Computed values

Q: What does r2SCAN give for the (110) surface plane of CsCl-type LuCd in Pm-3m, no. 221 (10.2 Å film)?
A: The mean distance to the nearest neighbour is 3.150 Å, the distance between the film's outermost nuclei is 7.781 Å and the shortest distance between two atoms is 3.145 Å.

Q: What does r2SCAN give for a Li-on-Ga substitution in Ca6MgGa in C2/m, no. 12 (1 in 4)?
A: The density of states within about 0.4 eV of the Fermi level is 0.849 states/eV per atom.